DFT results

Ru, C$_{\mathrm{i}}$ migration, path: the lowest for long-range travel along one line
functional: DFT (PBEsol)
E$_{mig}$: 1.60 eV

non-crystalline InGaZnO$_{4}$, O atom (bonded to 1 In, 1 Ga and 1 Zn; 3.73 Å from the defect) at an O vacancy (charge 0; the missing O was bonded to 1 In and 3 Zn; nearest metals In at 1.5 Å, Zn at 2.0 Å, Zn at 2.1 Å, Zn at 2.2 Å and Ga at 3.9 Å)
functional: r2SCAN meta-GGA
remark: not checked against measurements; a learned potential made the glass; with the core hole its sign may differ
initial-state O 1s core-level shift (CLS) from the mean O binding energy in the defect-free film: 0.15 eV
initial-state contribution to the O 1s binding energy shift, referenced to the same atom with no defect present: 0.14 eV

a-Si:H supercell of composition H$_{12}$Si$_{108}$ (hydrogen atomic fraction 10%), reaction Si-H + HF → Si-F + H2 of one molecule with one Si-H bond, at one 1.49 Å bond picked for a low transition state, with the attacked Si bonded to H at 1.49, H at 1.49, Si at 2.30 and Si at 2.30 Å, and the leaving H to Si at 1.49 Å, the 1st of 2 such
functional: rev-vdW-DF2 on r²SCAN+rVV10 geometries
remark: barely checked against measurements; a learned potential made the glass; other bonds change too; some cells of the glass have a lower form; probably about 0.2 eV too low, to judge by coupled cluster on molecules; the highest of 2 saddles
transition-state energy relative to the gas-phase molecule and pristine glass: 0.94 eV

CH$_{3}$⁻ formation from C$_{2}$H$_{5}$I by gas-phase DEA with loss of neutral CH$_{2}$I, parent molecule: iodoethane
functional: CCSD(T)//ωB97X-D3(BJ)
remark: not checked against measurements
thermodynamic threshold energy at 0 K: 3.72 eV

single Ru-for-Al substitution 2.2 Å under the mixed Al–Ir termination of IrAl(110)
functional: rev-vdW-DF2
remark: this method missed its lab check on pure metals
substitution energy E$_{sub}$ (Ru on the Al site, elemental solid reference states): 3.69 eV
segregation energy relative to the equivalent site 4.4 Å below the surface (negative if this site is favored): -0.39 eV

Nb(110) with a terrace F coverage of 3.3 nm⁻², etch step *NbF3 + *F → NbF4(g) (the Nb is an adatom, and takes F from the terrace), 1.23 nm² slab cell
functional: RPBE//r²SCAN+rVV10
remark: not checked against measurements; the open-shell product is less sure; the product is barely a minimum
desorption energy (E$_{des}$) of the gas-phase product: 1.47 eV

amorphous 10:1:1 indium-gallium-zinc oxide, In atom (with a share of the trapped electrons; neighbours O at 2.08, 2.11 and 2.17 Å; nearest metal In at 2.69 Å; 2.64 Å from the defect) at an O vacancy holding one H (charge -1; as H on metal; the missing O was bonded to 3 In; nearest metals In at 2.1 Å, In at 2.2 Å, In at 2.3 Å, In at 2.6 Å and In at 3.6 Å)
functional: HSE06 on r²SCAN geometries
remark: such values missed their lab check, which had only other elements; a learned potential made the glass; it may ionize in a larger cell; metals trap two of the electrons, and in HSE06 such forms are almost never as stable as charge +1
C_Q (e²qQ/h) of ¹¹⁵In: 102 MHz
electric field gradient asymmetry parameter: 0.46

gas-phase DI channel e⁻ + RuF3Cl → 2e⁻ + RuF2Cl⁺ + F
functional: ωB97M-V//ωB97X-D3(BJ)
remark: not checked against measurements; a ground state's spin is unsure
thermodynamic threshold energy at 0 K: 13.43 eV

isolated neutral Ca–Sb diatomic system, different orbitals for different spins, lowest state found
functional: scalar-relativistic CCSD(T)
remark: unlike r2SCAN's
net number of unpaired electrons at 0.25 Å: 3

cubic Rh (Fm$\bar{3}$m), close-packed step with a triangular microfacet (type B) between (111) terraces, unreconstructed, monatomic step, from vicinal (553), terrace width 10.0 Å
functional: r²SCAN+rVV10 on rescaled PBEsol geometries
remark: run without spin, though a magnetic state lies lower; such dipoles came out smaller than the few measured ones
step dipole moment per repeat unit (positive when it reduces the work function): 0.208 D

the reaction Ni(EtCp)* → Ni* + (EtCp)* on Si-terminated NiSi2(111)
functional: r²SCAN+rVV10//rev-vdW-DF2
remark: the same calculation in rev-vdW-DF2 missed its lab check
energy barrier for the surface reaction from the adsorbed initial state: 0.81 eV

coincidence interface of Rh(111) with Ti(0001), surface cell ratio 16:13, misorientation 13.9°, Ti strain ε1 = 1.6%, ε2 = 1.6%
functional: r2SCAN meta-GGA
remark: an idealized interface
lowest formation energy of an interfacial Rh vacancy (against bulk Rh): 1.39 eV

clean β-Si$_{3}$N$_{4}$(0001) surface, surface Si atom (bonded to 3 N, and to O of the adsorbate; 0.1 Å below the adsorbate-free surface's top heavy atom) beside reacted MeOH (split into CH3O (on Si) and H (on N)), at a coverage of 0.67/nm²
functional: PBEsol ΔSCF on r²SCAN+rVV10 geometries
remark: its lab check passed, but had no case like this; the surface is metastable, as it has a lower form; other products may be lower
Si 2p3/2 BE (vs. E$_{vac}$ of the adsorbate-free surface, one-point calibration to experiment): 107.19 eV
Si 2p3/2 binding energy shift relative to the substrate peak: 0.46 eV

gas-phase negative ion formation via e⁻ + GeFCl$_{3}$ → GeCl$_{3}$ + F⁻
functional: B2GP-PLYP-D3(BJ)//ωB97X-D3(BJ)
remark: not checked against measurements
thermodynamic threshold energy at 0 K: 1.73 eV

Σ11 (554)/(-1-18)[1-10] asymmetric tilt grain boundary in bcc W
functional: r2SCAN meta-GGA
remark: this method missed its lab check
grain-boundary energy γ$_{GB}$: 2.837 J/m2
V$_{xs}$/A: 0.34 Å

OH-terminated amorphous TiO$_{2}$ (4.1 groups/nm²) bearing O-Ru(PhEt)(Et-chd·H)* formed from Ru(PhEt)(Et-chd) and O-H*, H2 adsorbed, lateral cell area 1.46 nm², under 10 Pa of gas
functional: transition-state theory on r²SCAN+rVV10
remark: not checked against measurements; one patch of a glass that a learned potential made; the precursor's own reaction is doubtful
log10(equilibrium coverage) of the molecularly adsorbed species at 250 °C, as a fraction of sites and with reactions neglected: -7.4

an isolated pair of neutral Rb and Sn atoms, lowest electronic state found, relative to the separate atoms
functional: scalar-relativistic r²SCAN
remark: not checked against measurements
interaction energy at a separation of 0.7 Å: 938.1 eV
interaction energy at a separation of 0.8 Å: 570.3 eV
interaction energy at a separation of 0.9 Å: 352.8 eV
interaction energy at a separation of 1 Å: 226.6 eV
interaction energy at a separation of 1.1 Å: 150.8 eV
interaction energy at a separation of 1.2 Å: 103.0 eV

the reaction MoO2F2* → MoOF2* + O* on Mo(110) precovered with 10.7 H per nm², 1.12 nm² cell
functional: harmonic transition-state theory on optB88-vdW//rev-vdW-DF2
remark: the same calculation in rev-vdW-DF2 missed its lab check on clean surfaces' barriers; only an estimate, as no saddle converged; may be too fast, as any rise to the separated fragments isn't counted
200 °C forward rate constant, log10(k/s⁻¹): 9.2
300 °C forward rate constant, log10(k/s⁻¹): 9.8
400 °C forward rate constant, log10(k/s⁻¹): 10.3
decadic logarithm of the reactive sticking coefficient at 300 °C in the absence of blocking by the layer: 0.0

hexagonal GaCuHf (P6$_{3}$/mmc), crystal structure from r2SCAN
functional: LAK
remark: the lattice has imaginary phonons at 295 K in one or more functionals
average carrier speed at the Fermi level: 5.53 ×10⁵ m/s

Li2Sr3 (P42/mnm), r2SCAN structure
functional: PBEsol + Boltzmann transport with a constant mean free path
remark: not checked against measurements; the structure isn't fully relaxed
three-axis average of the transverse orbital MR at a field-mean free path product of 100 T nm: 8.8 %
three-axis average of the transverse orbital MR at a field-mean free path product of 1000 T nm: 140 %
orbital LMR at B × MFP = 100 T nm (mean of three axes): 5.1 %
orbital LMR at B × MFP = 1000 T nm (mean of three axes): 50 %

1L-BN on polar 1L-Ga$_{2}$Se$_{3}$ (α-In$_{2}$Se$_{3}$ type), √7×√7 on √3×√3 cells, rotated by 11°, the polar layer strained to fit, the polar layer's dipole away from BN, which lies on its sixfold side
functional: rev-vdW-DF2
remark: not checked against measurements
ΔE$_{v}$ (BN edge minus polar-layer edge): 0.024 eV
E$_{VBM}$(BN) − E$_{vac}$(below the polar layer): -5.121 eV

fluorinated alpha-Al$_{2}$O$_{3}$(0001), 15.3 F/nm², reaction Al(OCH3)* + 2 F* → Al vacancy + AlF2(OCH3)(g) at a top Al atom (originally bonded to 3 O and 3 F), 1.37 nm² slab cell
functional: r²SCAN+rVV10
remark: not checked against measurements
desorption energy of the volatile etch product: 5.18 eV

oxygen vacancy near the a-HfO$_{2}$/a-In$_{3}$GaZn$_{2}$O$_{8}$ interface, site with 1 Ga, 2 In and 1 Zn neighbors in amorphous In$_{3}$GaZn$_{2}$O$_{8}$, 1.7 Å away from interface 1
functional: HISS
remark: one site in one model; a nearby site is lower; a lower state of another sort isn't counted; a lower structure may be missing; the same calculation in HSE06 missed its lab check
U_eff (q = +1): -0.83 eV

tetragonal Mo$_{5}$Si$_{3}$ (I4/mcm), missing Si atom (VSi), site of multiplicity 4 and symmetry 422
functional: PBEsol + dilute-defect thermodynamics
remark: the same calculation in r2SCAN missed its lab check on diffusion in compounds
apparent defect formation energy at 300 °C, stoichiometric composition: 1.68 eV
effective formation energy at 300 °C with 0.2 at.% excess Mo: 0.85 eV
effective formation energy at 300 °C with 0.2 at.% excess Si: 2.54 eV